Computed values

ZrRhGa (P-62m), (10-10) surface, 6.2 Å film by HSE12s -> density of states within about 0.2 eV of the Fermi level 0.815 states/eV per atom
face-centered cubic rhodium by DFT (r2SCAN) -> lattice constant a 3.804 Å; vs experimental value: a = 3.804 Å (cF4)
HfZrS4 (C2/c) by HISS+SOC -> theoretical smallest direct gap 2.372 eV
AgInSn (F-43m), (110) surface, 11.7 Å film by WC -> density of states within about 0.2 eV of the Fermi level 0.492 states/eV per atom
Ca8AuBi5 (I-4), neutral Va_Bi (site 1 of 2), 28 atoms per supercell by DFT (r2SCAN) (remark: doubtful) -> net spin moment of the cell 1 μB
SrRhGa6 (P4/mmm), neutral Va_Sr, 32 atoms per supercell by DFT (PBEsol) -> density of states within about 0.4 eV of the Fermi level 0.380 states/eV per atom
B2 MnPd, Si_Pd, on 1 of 16 sublattice sites by PET-OMat-S (machine-learned potential) -> substitution energy 0.76 eV
Hf2TiS4Se2 (C2/m), sheet, 1-layer slab by HSE12s (remark: doubtful: the run may have ended in a false, metastable or unconverged electronic or spin state) -> theoretical smallest direct gap 1.195 eV
monoclinic zinc diphosphide, Pb_Zn (site 1 of 2), on 1 of 16 sublattice sites by BLYP (remark: doubtful: it includes the strain energy of another functional's geometry) -> substitution energy 2.87 eV
Cd3Hg3S4Se2 (P3m1), P_Se (next to 4 Cd), on 1 of 6 sublattice sites by DFT (r2SCAN) -> substitution energy 2.25 eV
CsKSiH6 (F-43m), neutral H_i, 72 atoms per supercell by DD-PBE0 -> theoretical widest gap near the Fermi level 2.592 eV, theoretical gap between filled and empty levels 1.837 eV, net spin moment of the cell 1 μB, largest spin moment on one atom 0.043 μB
CsCrSe2 (R-3m), Sb_Se, on 1 of 14 sublattice sites by hybrid DFT (HSE06) -> theoretical gap between filled and empty levels 0.471 eV, net spin moment of the cell 22 μB, largest spin moment on one atom 3.324 μB
CsNaPo (P4/nmm), (100) facet, slab thickness = 8.0 Å by hybrid DFT (HSE06) -> electron affinity 2.27 eV
ZnGa4As4S (R3m), (11-20) facet, slab thickness = 4.0 Å by DFT (r2SCAN) -> ionization energy 5.54 eV
Co5CuGa4 (P4/mmm), (110) facet, slab thickness = 8.0 Å by DFT (PBEsol) -> density of states within about 0.2 eV of the Fermi level 0.955 states/eV per atom, spin polarisation near the Fermi level -39.31 %, largest spin moment on one atom 1.211 μB
NaLi2Lu3Rh3Sb3 (Imm2) by hybrid DFT (HSE06) -> theoretical band gap 0.81 eV